Calculated properties

crystal	space group	case	theory	remark	result
monoclinic Ni5Sb4O15	P21	-	DFT-HSE06	-	maximum atomic magnetic moment μ_max 1.69 μB; μ_0M_s 0.00 T; ferromagnetic stabilization energy relative to the lowest competing magnetic order -14 meV per magnetic atom
orthorhombic Hg2CdSe2S	Cmc21	-	r2SCAN+rVV10	-	volume per atom 27.6 Å³ per atom
trigonal GaAl2N3	P3m1	-	DFT-r2SCAN	-	modulus of rigidity 126 GPa; Young's modulus 314 GPa
In31Bi29O	Cm	-	r2SCAN+rVV10	-	volume per atom 30.1 Å³ per atom
triclinic Ta2Te2O11	P-1	-	DFT-r2SCAN	-	calculated density 6.94 g/cc; formation energy with respect to competing phases 37 meV per atom; atomization energy per atom 5.35 eV/atom
triclinic Sr10CoFe4Mo5O30	P-1	-	r2SCAN+U	-	magnetic moment per atom 0.00 Bohr magnetons per atom
GaZr2O4(AsO4)	I-4	-	DFT-r2SCAN	-	magnetic moment per atom 0.00 Bohr magnetons per atom
triclinic La3GdW6O23S	P1	-	DFT-r2SCAN	-	volume per atom 15.3 Å³ per atom
RaPbS2	P21/c	(100) surface	DFT-r2SCAN	-	surface formation energy 0.30 J m⁻²
hexagonal RhB (rhodium monoboride)	P63/mmc	-	DFT-r2SCAN	-	formation enthalpy -0.43 eV/atom
triclinic Hf7AsO16(211) surface	P1	-	DFT-r2SCAN	-	surface formation energy 1.25 J m⁻²
trigonal Os2Si(0001) surface	P-3m1	-	r2SCAN+rVV10	-	surface formation energy 2.49 J m⁻²
hexagonal Sr2BeSi	P63/mmc	-	r2SCAN+rVV10	-	volume per atom 29.6 Å³ per atom
monoclinic BiPdO2	P21/m	-	DFT-r2SCAN	-	modulus of rigidity 27 GPa; Young's modulus 71 GPa
trigonal MgTiMoO6	P3	-	DFT-r2SCAN	-	volume per atom 11.0 Å³ per atom
orthorhombic ZnBe4S5	Cmc21	-	r2SCAN, without spin-orbit coupling, over all directions	-	effective mass of electrons 0.53 m_0
rhombohedral GaAlGe2Se2(0001) surface	R3m	against: TiO2	band alignment (HSE06, as a correction to r2SCAN+rVV10)	from the mean of two unlike faces	HSE06 electron injection barrier from rutile TiO2 at the most stable facet 1.18 eV; HSE06 hole injection barrier from rutile TiO2 -3.28 eV; HSE06 barrier height min(Φe, Φh) from TiO2 (rutile) -3.28 eV
perovskite cadmium hafnate(110) surface	-	-	DFT-r2SCAN	-	surface formation energy 1.38 J m⁻²
orthorhombic BaSrSi4	Pnma	-	r2SCAN+rVV10	-	modulus of rigidity 26 GPa; Young's modulus 63 GPa
Ba3(O2)7	Cmmm	-	DFT-PBEsol	-	volume per atom 14.4 Å³ per atom
hexagonal YNb3Se6(0001) surface	P6322	-	RPBE	on (0001), with the saddle 0.17 eV below the gas	RPBE activation energy for CO2 dissociation from the gas phase 0.00 eV
orthorhombic Cs2CuSbSe4	Fddd	-	r2SCAN+rVV10	-	bulk modulus 15 GPa
TiSn2O4	P42/mbc	-	DFT-PBEsol	-	calculated density 5.46 g/cc; formation energy with respect to competing phases 8 meV per atom
Al15Ti8IrO40	P1	gap: HSE06, wavelength: 589, thickness: 500	r2SCAN with independent particles and HSE06's gap, where absorption reaches 1 per μm	-	threshold energy hν for an absorption coefficient of 1 per micron 3.04 eV
tetragonal LiAgHgSnS4	I-4	-	DFT-r2SCAN	-	modulus of rigidity 15 GPa; Young's modulus 40 GPa
orthorhombic ZnSnP2 (zinc tin diphosphide)	Pmc21	-	DFT-r2SCAN	-	volume per atom 22.6 Å³ per atom
defect chalcopyrite zinc aluminum telluride	-	-	DFT-HSE06	-	calculated smallest direct gap 2.55 eV
hexagonal KPt5(10-10) surface	P6/mmm	-	DFT-r2SCAN	-	vacuum work function 3.23 eV
CuMgZnInTe4	I-4	-	r2SCAN+rVV10	-	calculated density 5.34 g/cc; formation energy with respect to competing phases 18 meV per atom; atomization energy per atom 3.08 eV/atom
KRe8Te8Se8Cl31	P1	-	HSE06+D3	-	volume per atom 26.7 Å³ per atom
trigonal Ga2HfS4(01-13) surface	P3m1	-	r2SCAN+rVV10	may be polar	surface formation energy 0.77 J m⁻²
triclinic Sr12Ta7ReO32	P1	-	DFT-HSE06	-	formation enthalpy -2.96 eV/atom